Calculated properties

PET-OMat-S+D3(BJ) (machine-learned potential) predicts that GaAl2N3 (gallium aluminum nitride) (I-4m2, tetragonal) (-2% (001) biaxial strain) has a volume of 10.6 Å3/atom.